Relaxed structures from a DFT study of As on Ga's site near the interface of Al2O3 on In0.5Ga0.5As(110)

They can include metastable forms and reference structures, such as a clean host or a free molecule. Learned potentials proposed many of the starting structures, and made any amorphous part.

A periodic cell (Al60As55Ga29H4In24O90, charge -2), relaxed in r2SCAN:
262
Lattice="11.849 0 0 0 12.4576 0 0.4713 -0.3127 30.4117" pbc="T T T"
As 1.708 4.171 0.027
As 1.658 8.295 0.096
As 7.371 8.252 0.108
As 1.617 0.081 0.241
As 7.806 4.183 0.439
Ga 3.125 6.252 0.435
Ga 9.016 1.944 0.701
Ga 8.975 6.504 0.709
Ga 8.91 10.027 0.728
Ga 2.692 10.381 0.748
Ga 2.788 2.162 0.82
As 7.699 12.298 0.786
H 8.516 12.293 2.062
In 0.177 4.285 2.197
In 0.231 8.152 2.322
In 5.987 8.306 2.341
In 0.151 12.396 2.43
In 6.104 4.195 2.498
As 10.524 2.096 2.596
As 4.424 2.154 2.617
As 4.425 6.207 2.557
As 4.319 10.325 2.557
As 10.47 10.261 2.595
In 5.819 -0.028 2.689
As 10.35 6.233 2.67
As 7.491 8.552 4.441
As 1.653 4.133 4.474
As 1.701 8.228 4.545
As 7.595 0.004 4.648
Ga 9.012 2.013 4.603
As 7.592 3.974 4.636
Ga 3.087 6.166 4.635
Ga 8.978 10.418 4.583
As 1.695 12.4 4.582
Ga 3.017 2.067 4.68
Ga 3.046 10.308 4.69
As 8.484 6.252 5.319
In 0.137 4.08 6.618
In 6.124 8.178 6.609
In 11.943 8.239 6.623
In 5.996 -0.061 6.739
In 11.947 -0.059 6.666
As 10.358 2.021 6.699
In 6.032 4.055 6.71
As 4.446 6.151 6.697
As 4.453 10.274 6.724
As 10.338 10.325 6.666
As 4.378 2.011 6.764
As 10.42 6.137 6.91
Ga 3.051 6.174 8.732
As 1.687 8.26 8.737
Ga 3.057 10.331 8.742
Ga 8.989 10.329 8.745
As 1.666 -0.063 8.783
As 7.631 -0.043 8.804
Ga 3.034 2.005 8.83
Ga 8.998 2.033 8.784
As 1.688 4.089 8.761
As 7.644 4.104 8.804
As 7.66 8.235 8.756
Ga 9.05 6.168 8.912
As 4.446 6.165 10.791
In 6.051 8.237 10.818
In 11.965 8.255 10.839
As 4.468 10.326 10.783
As 10.331 10.322 10.829
In 11.94 -0.061 10.863
In 6.038 -0.036 10.891
As 4.426 2.018 10.91
As 10.352 2.032 10.884
In 6.044 4.086 10.878
In 11.974 4.093 10.87
As 10.379 6.168 11.002
Ga 3.108 6.174 12.847
Ga 8.9 10.341 12.841
As 1.749 -0.089 12.921
As 1.765 4.088 12.944
As 1.758 8.264 12.897
Ga 3.163 10.325 12.851
As 7.587 -0.012 13.011
Ga 3.113 1.997 13.012
Ga 8.974 2.038 12.952
As 7.593 4.114 13.024
Ga 8.997 6.175 13.03
As 7.591 8.224 12.96
In 11.85 -0.115 14.861
In 11.96 8.332 14.94
As 10.26 10.286 14.855
As 4.572 10.401 14.881
As 10.459 2.054 14.96
In 12.053 4.104 15.036
As 4.367 6.163 14.975
In 5.99 8.218 15.044
In 5.985 4.078 15.122
As 10.443 6.177 15.053
As 4.444 1.988 15.171
In 6.244 -0.005 15.311
Ga 2.616 6.46 16.689
Ga 3.031 10.336 16.749
As 1.588 -0.085 16.944
Ga 8.926 10.271 16.924
Ga 2.802 2.025 17.031
As 7.91 3.859 16.992
Ga 9.037 6.039 17.047
As 7.567 8.067 17.176
As 1.397 8.499 17.157
Ga 9.562 1.829 17.26
As 1.501 4.259 17.335
As 7.829 -0.002 17.447
H 3.997 10.475 18
H 7.192 3.946 18.327
O 3.597 6.623 18.329
O 10.338 9.969 18.287
O 10.801 2.797 18.461
O 3.41 1.426 18.92
O 9.98 5.524 18.89
O 10.467 0.454 19.079
O 4.984 4.043 19.147
Al 11.343 4.41 19.095
Al 10.993 11.322 19.206
Al 2.108 0.125 19.302
Al 3.788 5.261 19.4
Al 3.869 7.826 19.581
Al 7.045 8.423 19.617
O 5.164 9.009 19.58
Al 9.747 9.083 19.724
O 8.053 9.853 19.679
O 0.797 11.156 19.748
O 8.771 7.643 19.901
Al 11.167 1.796 19.97
Al 4.028 2.662 20.009
O 6.272 11.545 20.071
O 2.782 4.061 20.246
O 1.112 1.344 20.288
Al 9.006 6.008 20.28
Al 4.858 10.596 20.331
O 3.203 11.263 20.266
O 5.942 2.279 20.43
Al 6.248 3.996 20.402
O 0.725 5.684 20.427
O 2.31 8.344 20.361
O 4.522 6.476 20.528
Al 1.895 10.085 20.548
O 7.351 5.37 20.553
O 10.959 3.584 20.75
O 11.303 8.522 20.66
Al 6.317 0.652 20.771
O 10.073 10.712 20.765
Al 8.108 11.178 20.76
Al 0.799 7.374 20.906
O 8.048 0.502 21.122
O 6.692 7.928 21.392
Al 1.667 4.591 21.51
Al 5.936 6.301 21.615
O 10.676 1.181 21.709
O 3.55 2.13 21.695
Al 1.86 1.765 21.819
O 5.447 4.48 21.925
O 9.839 5.903 21.894
Al 11.19 9.929 21.971
O 5.233 0.386 22.08
O 4.976 10.161 22.106
Al 9.015 1.386 22.242
O 1.2 9.94 22.165
Al 10.231 4.169 22.263
O 7.763 10.458 22.387
O 1.143 3.182 22.545
O 8.752 3.121 22.613
Al 6.455 9.235 22.551
O 2.631 5.421 22.727
O 0.578 7.06 22.718
O 1.42 0.474 22.977
Al 4.824 1.948 23.015
Al 10.641 7.128 23.018
Al 11.471 0.402 23.078
O 5.201 6.575 23.185
O 10.425 8.856 23.169
Al 4.755 11.58 23.246
O 11.039 11.218 23.29
Al 4.329 5.007 23.355
O 8.949 0.413 23.719
Al 1.978 9.647 23.731
O 11.138 4.355 23.754
O 2.9 8.161 23.83
O 6.458 1.938 23.887
Al 1.969 6.601 23.928
Al 7.964 11.36 23.941
Al 7.597 3.276 24.117
O 4.281 3.396 24.063
O 4.094 0.707 24.172
O 6.138 8.72 24.185
O 3.218 10.874 24.155
O 6.268 11.664 24.175
Al 0.48 2.97 24.347
O 11.189 1.534 24.394
Al 4.531 7.633 24.419
Al 2.346 0.538 24.511
O 6.934 4.739 24.647
O 10.139 6.695 24.635
Al 10.719 10.013 24.589
O 3.598 6.007 24.917
O 0.696 9.652 24.906
O 8.862 10.239 24.939
O 2.076 2.215 24.966
Al 9.501 1.253 25.248
Al 6 0.62 25.293
Al 11.247 5.31 25.294
O 8.823 2.898 25.353
O 0.91 6.387 25.397
Al 3.697 2.775 25.603
O 12.119 3.824 25.901
Al 6.557 8.499 25.907
O 7.732 0.442 25.963
Al 3.341 11.039 26.01
O 2.037 -0.226 26.057
O 7.528 7 26.067
O 4.825 8.165 26.136
Al 9.279 7.016 26.163
O 5.043 1.803 26.337
Al 6.859 5.298 26.282
O 10.777 10.34 26.344
O 4.967 11.479 26.286
Al 3.777 5.595 26.653
O 2.994 3.973 26.757
O 10.179 5.612 26.762
O 2.533 9.705 26.824
Al 0.658 9.959 26.762
Al 8.994 10.1 26.771
O 10.085 1.407 26.894
O 7.147 9.818 26.911
O 5.375 5.423 27.059
Al 1.181 6.829 27.149
Al 8.995 3.053 27.162
Al 1.336 3.665 27.344
O 9.464 8.377 27.255
O 2.902 6.955 27.423
O 7.739 4.308 27.48
Al 3.736 8.56 27.541
O 12.148 8.294 27.555
Al 7.948 0.342 27.736
Al 5.783 10.742 27.685
O 0.948 1.947 27.838
Al 1.762 0.289 27.906
O 0.73 5.294 27.952
O 0.494 11.426 27.966
O 9.085 11.456 27.97
Al 4.987 1.214 28.085
O 3.436 0.51 28.175
O 6.304 -0.118 28.294
Al 11.088 1.838 28.264
O 8.039 1.996 28.268
O 10.417 3.497 28.322
Al 10.848 5.21 28.366
O 4.755 9.599 28.462
Al 10.671 8.267 28.608
Al 10.725 11.473 28.805
Al 6.961 3.328 28.874
O 5.432 2.582 29.02
O 10.52 6.635 29.306
O 10.693 0.686 29.505
O 10.582 9.809 29.483
H 4.696 5.962 29.722

A periodic cell (Al60As55Ga29H4In24O90, charge -1, net moment 1 μB), relaxed in r2SCAN:
262
Lattice="11.849 0 0 0 12.4576 0 0.4713 -0.3127 30.4117" pbc="T T T"
As 1.708 4.146 0.053
As 7.388 8.241 0.147
As 1.676 8.267 0.112
As 1.643 0.024 0.266
As 7.828 4.174 0.427
Ga 3.135 6.22 0.446
Ga 9.041 1.928 0.673
Ga 8.992 6.49 0.716
Ga 8.929 10.027 0.728
Ga 2.778 2.129 0.838
Ga 2.735 10.335 0.776
As 7.716 12.29 0.784
H 8.53 12.294 2.062
In 0.181 4.261 2.217
In 0.24 8.138 2.325
In 6.037 8.249 2.396
In 0.164 12.379 2.444
In 6.116 4.185 2.468
As 4.443 2.14 2.618
As 10.528 2.074 2.593
As 4.434 6.185 2.572
As 10.482 10.243 2.605
As 4.38 10.289 2.583
As 10.369 6.218 2.671
In 5.836 12.42 2.679
As 1.667 4.129 4.483
As 1.718 8.224 4.541
As 7.556 8.439 4.532
As 7.603 -0.043 4.648
Ga 9.041 1.967 4.606
As 7.604 3.933 4.615
Ga 3.101 6.161 4.649
Ga 9.014 10.375 4.606
As 1.712 12.404 4.59
Ga 3.035 2.068 4.68
Ga 3.049 10.309 4.675
As 8.341 6.185 5.534
In 0.133 4.062 6.607
In 0.112 8.265 6.61
In 0.121 -0.057 6.676
As 10.361 2.007 6.709
In 6.038 4.066 6.718
As 4.453 6.165 6.709
In 6.042 8.267 6.666
As 4.421 10.337 6.729
As 10.354 10.335 6.688
In 6.022 -0.039 6.75
As 4.392 2.019 6.765
As 10.428 6.153 6.889
Ga 3.054 6.171 8.742
As 1.682 8.251 8.736
As 1.677 -0.057 8.793
As 7.637 -0.048 8.818
Ga 3.036 2.019 8.831
Ga 9.003 2.026 8.801
As 1.677 4.096 8.757
As 7.645 4.096 8.813
As 7.651 8.239 8.765
Ga 3.046 10.33 8.767
Ga 8.994 10.325 8.763
Ga 9.037 6.169 8.911
As 4.443 6.161 10.797
In 6.047 8.231 10.835
In 11.966 8.256 10.845
As 4.467 10.32 10.789
As 10.341 10.324 10.835
In 11.945 -0.054 10.874
In 6.029 -0.037 10.896
As 4.421 2.021 10.907
As 10.351 2.028 10.896
In 6.042 4.085 10.889
In 11.972 4.086 10.878
As 10.38 6.167 10.986
Ga 8.9 10.343 12.844
As 1.751 -0.092 12.927
As 1.759 4.085 12.948
Ga 3.107 6.168 12.855
As 1.754 8.255 12.899
Ga 3.156 10.319 12.857
As 7.58 -0.016 13.009
Ga 3.108 1.998 13.015
Ga 8.97 2.032 12.969
As 7.59 4.108 13.027
Ga 8.986 6.168 13.019
As 7.596 8.223 12.96
In 11.847 -0.118 14.863
In 11.946 8.324 14.937
As 10.258 10.284 14.853
As 4.565 10.391 14.88
As 10.45 2.044 14.976
In 12.043 4.094 15.04
As 4.369 6.159 14.977
As 10.434 6.167 15.038
In 5.99 8.213 15.046
In 5.99 4.079 15.137
As 4.444 1.989 15.163
In 6.232 -0.011 15.307
Ga 2.612 6.459 16.688
Ga 3.016 10.323 16.744
As 1.593 -0.086 16.935
Ga 8.918 10.264 16.921
Ga 2.797 2.029 17.022
As 7.915 3.835 16.998
Ga 9.022 6.023 17.036
As 7.568 8.059 17.174
As 1.38 8.49 17.151
Ga 9.586 1.782 17.297
As 1.501 4.26 17.328
As 7.813 -0.018 17.44
H 3.98 10.447 17.995
H 7.181 3.956 18.321
O 3.59 6.632 18.326
O 10.333 9.979 18.28
O 10.811 2.81 18.459
O 3.405 1.437 18.905
O 9.977 5.533 18.872
O 10.47 0.473 19.043
O 4.981 4.053 19.139
Al 11.345 4.424 19.094
Al 10.987 11.333 19.197
Al 2.107 0.132 19.294
Al 3.788 5.271 19.399
Al 3.866 7.835 19.578
Al 7.042 8.429 19.615
O 5.164 9.016 19.576
Al 9.744 9.092 19.719
O 8.05 9.859 19.677
O 0.791 11.168 19.738
O 8.769 7.65 19.889
Al 11.17 1.809 19.966
Al 4.025 2.67 19.998
O 6.268 11.551 20.067
O 2.778 4.07 20.238
O 1.111 1.352 20.28
Al 9.003 6.016 20.267
Al 4.856 10.601 20.329
O 3.2 11.271 20.257
O 5.938 2.285 20.415
Al 6.246 4.002 20.393
O 0.717 5.691 20.417
O 2.303 8.355 20.352
O 7.349 5.376 20.542
O 4.52 6.485 20.525
Al 1.888 10.096 20.54
O 10.955 3.595 20.746
O 11.296 8.533 20.656
Al 6.315 0.66 20.762
O 10.07 10.73 20.757
Al 8.102 11.184 20.758
Al 0.793 7.384 20.899
O 8.047 0.511 21.11
O 6.694 7.933 21.389
Al 1.662 4.6 21.502
Al 5.936 6.306 21.61
O 10.672 1.18 21.693
O 3.551 2.134 21.684
Al 1.861 1.772 21.81
O 5.445 4.485 21.917
O 9.833 5.915 21.883
Al 11.183 9.94 21.967
O 5.237 0.395 22.078
O 4.974 10.168 22.102
Al 9.012 1.392 22.234
O 1.192 9.951 22.157
Al 10.222 4.181 22.256
O 7.76 10.466 22.386
O 1.142 3.188 22.536
Al 6.454 9.241 22.547
O 8.749 3.127 22.607
O 2.626 5.428 22.721
O 0.573 7.068 22.71
O 1.42 0.481 22.968
Al 4.824 1.956 23.006
Al 10.635 7.138 23.01
Al 11.471 0.409 23.066
O 5.199 6.58 23.179
O 10.42 8.866 23.167
Al 4.755 11.588 23.24
Al 4.325 5.014 23.346
O 11.035 11.228 23.289
O 8.943 0.42 23.713
O 11.136 4.368 23.741
Al 1.971 9.652 23.721
O 2.896 8.168 23.824
O 6.455 1.946 23.887
Al 1.965 6.608 23.921
Al 7.959 11.368 23.942
Al 7.596 3.283 24.112
O 4.278 3.402 24.055
O 3.214 10.879 24.143
O 4.092 0.716 24.166
O 6.136 8.726 24.181
O 6.261 11.669 24.18
Al 0.476 2.979 24.329
O 11.185 1.543 24.379
Al 4.528 7.639 24.411
Al 2.347 0.548 24.5
O 6.933 4.745 24.645
O 10.134 6.704 24.629
Al 10.716 10.022 24.589
O 3.596 6.014 24.912
O 0.695 9.663 24.904
O 8.861 10.249 24.943
O 2.07 2.223 24.964
Al 9.503 1.26 25.238
Al 5.999 0.633 25.287
O 8.823 2.904 25.348
Al 11.242 5.321 25.282
O 0.908 6.392 25.393
Al 3.696 2.781 25.594
O 12.108 3.83 25.886
Al 6.555 8.505 25.902
O 7.727 0.448 25.96
Al 3.337 11.029 25.989
O 2.048 -0.217 26.05
O 7.526 7.008 26.066
O 4.821 8.173 26.131
Al 9.277 7.025 26.16
O 5.035 1.806 26.337
Al 6.857 5.305 26.279
O 4.953 11.479 26.295
O 10.775 10.333 26.351
Al 3.778 5.601 26.646
O 2.994 3.979 26.749
O 10.186 5.627 26.761
O 2.528 9.706 26.822
Al 0.656 9.955 26.761
Al 8.989 10.101 26.775
O 10.088 1.408 26.884
O 7.142 9.821 26.915
O 5.375 5.43 27.061
Al 1.182 6.826 27.145
Al 8.993 3.053 27.154
Al 1.331 3.667 27.312
O 9.458 8.376 27.267
O 2.902 6.957 27.424
O 7.739 4.311 27.476
Al 3.736 8.562 27.534
O 12.15 8.29 27.562
Al 7.938 0.342 27.73
Al 5.772 10.742 27.688
O 0.947 1.956 27.828
Al 1.764 0.302 27.863
O 0.736 5.287 27.951
O 0.497 11.441 27.96
O 9.083 11.461 27.973
Al 4.98 1.221 28.087
O 3.42 0.541 28.206
O 6.296 -0.116 28.296
Al 11.088 1.844 28.252
O 8.042 1.996 28.265
O 10.414 3.5 28.315
Al 10.851 5.211 28.358
O 4.748 9.596 28.471
Al 10.671 8.263 28.611
Al 10.726 11.477 28.797
Al 6.964 3.33 28.865
O 5.437 2.584 29.026
O 10.526 6.627 29.32
O 10.697 0.696 29.503
O 10.587 9.811 29.485
H 4.711 5.92 29.74

A periodic cell (Al60As55Ga29H4In24O90), relaxed in r2SCAN:
262
Lattice="11.849 0 0 0 12.4576 0 0.4713 -0.3127 30.4117" pbc="T T T"
As 1.725 4.13 0.059
As 1.7 8.258 0.116
As 7.401 8.23 0.162
As 1.689 12.451 0.297
As 7.845 4.169 0.414
Ga 3.141 6.206 0.436
Ga 9.06 1.917 0.649
Ga 9.017 6.482 0.701
Ga 8.939 10.026 0.721
Ga 2.812 2.119 0.84
Ga 2.786 10.305 0.795
As 7.735 12.284 0.786
H 8.555 12.296 2.059
In 0.196 4.255 2.209
In 0.255 8.125 2.314
In 6.129 4.207 2.436
In 6.064 8.184 2.407
In 0.182 12.371 2.452
As 4.486 2.138 2.631
As 10.54 2.069 2.582
As 4.419 6.17 2.577
As 10.496 10.23 2.601
As 4.442 10.259 2.614
As 10.383 6.209 2.661
In 5.863 12.411 2.675
As 1.674 4.126 4.478
As 1.728 8.224 4.533
Ga 9.089 1.989 4.613
As 7.631 4.024 4.623
As 7.608 8.305 4.59
Ga 9.073 10.338 4.623
As 1.729 12.404 4.593
Ga 3.048 2.07 4.67
Ga 3.102 6.157 4.662
Ga 3.06 10.307 4.667
As 7.624 12.403 4.651
As 8.198 6.173 5.76
In 0.135 4.054 6.592
In 0.126 8.292 6.595
In 0.144 -0.047 6.681
As 10.368 2.006 6.725
In 6.006 4.05 6.744
As 4.446 6.168 6.723
In 5.994 8.299 6.713
As 10.369 10.35 6.712
As 4.413 10.37 6.728
In 6.051 -0.035 6.76
As 4.392 2.001 6.758
As 10.406 6.17 6.838
As 1.672 8.246 8.733
As 1.684 -0.052 8.799
As 7.641 -0.044 8.834
Ga 3.035 2.032 8.833
Ga 9.006 2.028 8.821
As 1.664 4.108 8.752
As 7.643 4.096 8.819
Ga 3.049 6.173 8.757
As 7.647 8.248 8.78
Ga 3.043 10.33 8.777
Ga 8.996 10.33 8.785
Ga 9.034 6.174 8.924
As 4.438 6.163 10.802
As 4.462 10.32 10.79
As 10.345 10.33 10.844
In 6.018 -0.032 10.905
In 11.949 -0.049 10.884
As 4.413 2.029 10.903
As 10.35 2.029 10.905
In 6.037 4.088 10.902
In 11.975 4.081 10.89
In 6.039 8.232 10.854
In 11.969 8.266 10.857
As 10.389 6.17 10.976
As 1.75 -0.089 12.931
Ga 3.105 6.168 12.867
As 1.753 8.256 12.903
Ga 3.151 10.321 12.863
Ga 8.897 10.349 12.851
As 7.572 -0.015 13.01
Ga 3.104 2.002 13.021
Ga 8.965 2.031 12.982
As 1.757 4.088 12.953
As 7.589 4.108 13.026
Ga 8.979 6.168 13.011
As 7.598 8.226 12.961
In 11.844 -0.117 14.869
In 11.936 8.322 14.938
As 10.254 10.286 14.854
As 4.563 10.389 14.876
As 10.443 2.041 14.983
In 12.034 4.092 15.044
As 4.37 6.16 14.979
As 10.427 6.166 15.025
In 5.994 4.082 15.146
In 5.989 8.213 15.051
As 4.444 1.994 15.158
In 6.223 -0.01 15.31
Ga 2.607 6.458 16.688
Ga 3.009 10.317 16.738
As 1.598 -0.086 16.927
Ga 8.911 10.263 16.922
Ga 2.794 2.032 17.02
As 7.918 3.827 16.997
Ga 9.015 6.019 17.031
As 1.372 8.487 17.145
As 7.567 8.058 17.171
Ga 9.597 1.76 17.318
As 1.498 4.261 17.322
As 7.804 -0.023 17.437
H 3.974 10.433 17.986
H 7.166 3.969 18.306
O 3.584 6.634 18.325
O 10.328 9.983 18.276
O 10.815 2.817 18.456
O 3.401 1.441 18.896
O 9.974 5.537 18.861
O 10.468 0.482 19.024
O 4.978 4.056 19.134
Al 11.344 4.433 19.096
Al 10.981 11.338 19.194
Al 2.103 0.134 19.289
Al 3.787 5.275 19.399
Al 3.862 7.838 19.577
Al 7.038 8.431 19.613
O 5.161 9.018 19.573
Al 9.74 9.094 19.715
O 8.046 9.862 19.675
O 0.787 11.173 19.73
O 8.763 7.652 19.877
Al 11.17 1.816 19.963
Al 4.023 2.673 19.991
O 6.265 11.553 20.064
O 2.773 4.072 20.232
O 3.196 11.272 20.248
O 1.108 1.354 20.273
Al 8.998 6.019 20.259
O 2.296 8.357 20.345
Al 4.852 10.602 20.327
O 5.935 2.286 20.407
Al 6.243 4.003 20.389
O 0.708 5.691 20.408
O 7.346 5.378 20.536
O 4.518 6.489 20.522
Al 1.882 10.099 20.534
O 10.949 3.598 20.743
O 11.287 8.535 20.654
Al 6.312 0.662 20.757
O 10.068 10.737 20.753
Al 8.096 11.185 20.758
Al 0.786 7.385 20.892
O 8.044 0.513 21.103
O 6.693 7.935 21.386
Al 1.657 4.602 21.496
Al 5.935 6.308 21.606
O 10.668 1.179 21.684
O 3.55 2.135 21.677
Al 1.86 1.774 21.802
O 5.443 4.486 21.914
O 9.827 5.92 21.875
Al 11.176 9.944 21.965
O 5.239 0.398 22.076
O 4.973 10.17 22.1
Al 9.009 1.394 22.229
Al 10.213 4.186 22.249
O 1.186 9.955 22.15
O 7.757 10.468 22.387
O 1.14 3.189 22.53
Al 6.452 9.241 22.544
O 8.744 3.129 22.605
O 2.622 5.43 22.715
O 0.568 7.07 22.704
O 1.418 0.484 22.961
Al 4.823 1.96 23
Al 10.628 7.142 23.002
Al 11.469 0.411 23.058
O 5.197 6.582 23.175
O 10.418 8.871 23.169
Al 4.756 11.59 23.235
Al 4.321 5.016 23.339
O 11.032 11.231 23.29
O 8.937 0.423 23.71
O 11.132 4.372 23.731
Al 1.965 9.654 23.712
O 2.891 8.171 23.821
O 6.451 1.95 23.888
Al 1.961 6.611 23.913
Al 7.955 11.369 23.942
O 4.274 3.405 24.049
Al 7.594 3.286 24.109
O 3.209 10.882 24.134
O 4.092 0.72 24.163
O 6.133 8.727 24.179
O 6.257 11.67 24.184
Al 0.47 2.982 24.316
O 11.182 1.545 24.371
Al 4.525 7.641 24.406
Al 2.347 0.55 24.49
O 6.93 4.746 24.647
O 10.128 6.706 24.623
Al 10.715 10.027 24.591
O 3.594 6.017 24.908
O 0.694 9.669 24.904
O 8.861 10.256 24.947
O 2.065 2.223 24.963
Al 9.503 1.263 25.231
Al 5.998 0.643 25.279
O 8.821 2.905 25.346
Al 11.235 5.325 25.27
O 0.904 6.393 25.388
Al 3.694 2.781 25.586
O 12.098 3.832 25.874
Al 6.551 8.506 25.899
O 2.051 -0.216 26.041
O 7.722 0.452 25.96
Al 3.333 11.021 25.975
O 7.522 7.009 26.068
O 4.817 8.176 26.127
Al 9.272 7.027 26.153
O 5.029 1.804 26.34
Al 6.852 5.306 26.279
O 4.942 11.474 26.302
O 10.775 10.333 26.361
Al 3.779 5.602 26.639
O 2.994 3.98 26.742
O 10.186 5.633 26.756
O 2.526 9.706 26.822
Al 0.658 9.953 26.76
Al 8.984 10.101 26.776
O 10.088 1.406 26.88
O 7.137 9.82 26.918
Al 8.988 3.05 27.15
O 5.373 5.43 27.068
Al 1.183 6.821 27.136
Al 1.328 3.667 27.285
O 9.455 8.375 27.269
O 2.901 6.955 27.425
O 7.734 4.307 27.477
Al 3.735 8.561 27.53
O 12.154 8.285 27.565
Al 7.928 0.339 27.727
Al 5.764 10.737 27.69
Al 1.764 0.312 27.825
O 0.945 1.962 27.82
O 0.739 5.279 27.947
O 0.503 11.452 27.965
O 9.078 11.462 27.977
Al 4.972 1.217 28.086
O 3.405 0.553 28.225
Al 11.087 1.847 28.242
O 6.288 -0.121 28.3
O 8.041 1.991 28.267
O 10.409 3.5 28.313
Al 10.853 5.208 28.347
O 4.744 9.588 28.48
Al 10.672 8.26 28.603
Al 10.726 11.478 28.785
Al 6.958 3.324 28.858
O 5.435 2.574 29.038
O 10.531 6.622 29.321
O 10.702 0.701 29.504
O 10.588 9.81 29.484
H 4.737 5.903 29.753
